Calculated properties

Compound & Case & Method & Remark & Relative energy with respect to the ferroelectric Pca2_1 phase [meV per formula unit] \\
\hline
Si:HfO$_2$, monoclinic P21/c, with Si on 6.25% of cation sites and uncompensated V_O on 1.56% of O sites & no applied stress, one SQS realization with cell contents Hf$_{30}$Si$_2$O$_{63}$ & DFT (r2SCAN) & not checked against measurements & -64.0 \\
antipolar Pbca ZrO$_2$ co-doped with 12.5% Gd and 6.25% Si on the cation sublattice and charge-compensated by 3.12% vacancies on the O sublattice & no applied stress, one SQS realization with cell contents Zr$_{26}$Gd$_4$Si$_2$O$_{62}$ & DFT-LDA & not checked against measurements; the polar phase is strongly distorted & 3.1 \\
ZrO$_2$ (monoclinic, P21/c) with an overall Y cation-site occupancy of 6.25%, a compensating O-site vacancy fraction of 1.56% and dopants filling in sequence consecutive cation planes parallel to the polar phase's ac plane & σ = 0, Zr$_{30}$Y$_2$O$_{63}$ supercell & DFT (PBEsol) & not checked against measurements & -45.4 \\
t-phase (P42/nmc) Hf$_{0.5}$Zr$_{0.5}$O$_2$ with Y and Ce dopants on 6.25% and 3.12% of the cation sites and compensating vacancies on 1.56% of the O sublattice & no applied stress, one SQS realization with cell contents Zr$_{15}$Hf$_{14}$Y$_2$CeO$_{63}$ & DFT (r2SCAN) & the same calculation in r2SCAN+rVV10 missed its lab check & 19.0 \\